{"formula": "ordered TiSe0.5Te1.5", "sg": "P2_1/m, no. 11", "case": "cell parameters taken from Mo2SeTe3", "xc": "r2SCAN+D3(BJ)", "mean distance to the nearest neighbour [Å]": 2.650, "mean distance from the Ti site to its 8 nearest neighbours [Å]": 2.867}
{"formula": "WTiO4", "sg": "Pmn2_1, no. 31", "case": "under biaxial strain of -2% in the (001) plane", "xc": "r2SCAN meta-GGA", "density of states within about 0.4 eV of the Fermi level [states/eV per atom]": 0.389, "energy relative to the unstrained cell [meV/atom]": 8.483, "mean in-plane stress, positive in tension [GPa]": -6.085}
{"formula": "WTaP2I2", "sg": "P-6m2, no. 187", "xc": "GGA-PBE", "theoretical band gap [eV]": 0.0}
{"formula": "B6N5P", "sg": "Cm, no. 8", "case": "under biaxial strain of +1% in the (010) plane", "xc": "GFN1-xTB (tight binding)", "remark": "doubtful", "hole mass (harmonic mean over directions) [m_e]": 0.586}
{"formula": "Ba2CaTa3O9", "sg": "P4/mmm, no. 123", "xc": "MACE-MPA-0 (machine-learned potential)", "lowest optical phonon at the zone centre (negative if imaginary) [cm⁻¹]": -110.0}
{"formula": "LiGaO2 (lithium gallate)", "sg": "Cmmm, no. 65", "xc": "SevenNet-l3i5 (machine-learned potential)", "formation energy [eV/atom]": -2.0}
{"formula": "alpha-beryllium iodide", "xc": "vdW-DF-cx", "theoretical smallest direct gap [eV]": 3.978}
{"formula": "alpha-B2O3", "sg": "P3121", "xc": "PW91", "theoretical smallest direct gap [eV]": 6.715}
{"formula": "CuZnO2", "sg": "P-4m2, no. 115", "case": "under biaxial strain of +1% in the (001) plane", "xc": "DFT-LDA", "theoretical band gap [eV]": 0.0}
{"formula": "L10 TiGa", "sg": "P4/mmm", "case": "+1.2% uniaxial strain along [001]", "xc": "GGA-PBE", "density of states within about 0.2 eV of the Fermi level [states/eV per atom]": 0.725, "mean Fermi velocity [10⁵ m/s]": 4.157, "energy relative to the unstrained cell [meV/atom]": 0.743, "uniaxial stress, positive in tension [GPa]": 1.549}
{"formula": "PbGe9", "sg": "Imm2, no. 44", "xc": "SCAN", "volume [Å³/atom]": 25}
{"formula": "TlBr", "case": "sheet, +3.2% biaxial strain in its plane", "xc": "r2SCAN meta-GGA", "theoretical band gap [eV]": 3.5}
{"formula": "In3Pb", "sg": "Cmmm, no. 65", "xc": "PET-OMAD-S (machine-learned potential)", "remark": "doubtful; without LO-TO splitting", "highest zone-center phonon [cm-1]": 104}
{"formula": "A15 vanadium-gallium", "sg": "Pm-3n, no. 223", "xc": "GGA-PBEsol", "formation energy [eV/atom]": -0.2}
{"formula": "CaH2O2", "sg": "P-3m1, no. 164", "case": "under biaxial strain of +1.5% in the (0001) plane", "xc": "r2SCAN+D4", "energy relative to the unstrained cell [meV/atom]": 1.591, "mean in-plane stress, positive in tension [GPa]": 1.986}
{"formula": "YAl5N6", "sg": "P3m1", "case": "+4.5% biaxial strain in the (11-20) plane", "xc": "PET-OMat-S+D3(BJ) (machine-learned potential)", "volume [Å³/atom]": 12}
{"formula": "W2Mo5", "sg": "C2/m, no. 12", "xc": "DFT-LDA", "density of states within about 0.2 eV of the Fermi level [states/eV per atom]": 0.575}
{"formula": "HfZrNb2N4", "sg": "P2/m", "case": "+1.6% biaxial strain in the (001) plane, other dimensions held", "xc": "GGA-PBEsol", "theoretical band gap [eV]": 0.0}
{"formula": "Li2AgAl", "sg": "Fm-3m, no. 225", "xc": "GGA-PBEsol", "density of states within about 0.2 eV of the Fermi level [states/eV per atom]": 0.302, "mean Fermi velocity [10⁵ m/s]": 10.48, "shear modulus (Hill average) [GPa]": 20.63, "Young's modulus (Hill average) [GPa]": 54.27, "elastic constant C11 [GPa]": 53.30, "elastic constant C12 [GPa]": 46.87}
{"formula": "Tm3Co2Al6", "sg": "Pmmn", "xc": "GGA-PBE", "lattice constant a [Å]": 5.456, "lattice constant b [Å]": 9.020, "lattice constant c [Å]": 8.089}
{"formula": "InAlNSb", "sg": "R3m, no. 160", "xc": "AM05", "density of states within about 0.2 eV of the Fermi level [states/eV per atom]": 0.232}
{"formula": "CdMnSeTe", "sg": "Cm, no. 8", "case": "+1.5% uniaxial strain parallel to [100]", "xc": "SevenNet-l3i5 (machine-learned potential)", "volume [Å³/atom]": 31}
{"formula": "rock-salt GaAs", "sg": "Fm-3m", "xc": "PBE+D3", "bulk modulus [GPa]": 74, "experimental value": "GaAs (cubic, F-43m): bulk modulus 75 GPa"}
{"formula": "ZrRu6Ge3Si3", "sg": "P-6m2", "xc": "GGA-PBEsol", "density of states within about 0.4 eV of the Fermi level [states/eV per atom]": 0.895}